Computed values

Calculations on CoNRhSr2 (space group P4/mmm, #123) with PBEsol yield an elastic Debye temperature θD of 304.4 K. Calculations on Cr4MoTaV2 (space group Pmmm, #47) with HSE06 yield an elastic Debye temperature θD of 345.4 K.